Computed values

Crystal	Symmetry	Method	Formation energy per atom [eV per atom]	experiment
Ca1 F5 Tl1	P4/nbm	r²SCAN	-2.9	-
KB5C	Pmc21	GGA-PBE	-0.1	-
LaPt2Sn2	P63/mmc	r²SCAN	-0.9	-
Ge4 Na3 Pt4	I-43m	r²SCAN	-0.5	-
SrCdSe2	R3m	r2SCAN+rVV10	-1.3	-
ordered CrW0.5Mo0.5O4	P2	r²SCAN	-2.3	-
Br5 Cu1 Hg2	Cm	r2SCAN+rVV10	-0.5	-
Ba1 Cr1 F4 Hg1	Cccm	r2SCAN+U	-2.8	-
Ba1 Cu1 Sb1	P63/mmc	HSEsol	-0.9	-
F2 Hf1 O1	Pca21	GGA-PBE	-3.6	-
Ac2 Cu1 O4	I4/mmm	r²SCAN	-2.8	-
KAg2VSe4	I-42m	GGA-PBE	-0.5	-
Hf1 I5 Na1	C2/m	r²SCAN	-1.2	-
Eu4 In1 Li1 N2	P-6m2	r²SCAN	-0.7	-
In1 K1 Se2	R-3m	r2SCAN+rVV10	-1.1	-
ordered Al2Te0.5S2.5	Imm2	HSEsol	-1.1	-
F12 Fe3 Mn1	C2/c	r2SCAN+U	-2.7	-
O8 P2 Rh1 Ru1	C2/m	r²SCAN	-1.7	-
Li3 O8 V5	P2	r2SCAN+U	-2.4	-
K1 Mn1 O4 V1	P21/c	r2SCAN+U	-2.3	-
C4 Ge1 Ta5	R3m	r²SCAN	-0.6	-
Co3 Fe2 Ge2 Ni1	Pn-3m	r²SCAN	-0.2	-
Ag1 F4 Ni1	I-4m2	r2SCAN+U	-1.7	-
H1 Sc1 Se2	Cmc21	r2SCAN+D4	-1.2	-
As2 Sb2 Th1 U1	I4mm	r2SCAN+rVV10	-0.9	-
Fe1 Na1 O2	P21/c	r2SCAN+U	-1.8	Na2Fe2O4 (phase not stated): formation enthalpy -1330.5 kJ/mol (298 K)
Ag1 F6 Ni2 Rb1	R32	r²SCAN	-2.2	-
C1 F1 Lu1 N2	Pmmm	r²SCAN	-1.8	-
Tb4Ni5Ga3	Pm	GGA-PBE	-0.6	-
La(CN2)F	Cmcm	r2SCAN+rVV10	-1.9	-
Al3 Ga2 V11	P-4m2	GGA-PBE	-0.2	-
Nb4 O13 Pb3	R3m	r²SCAN	-2.5	-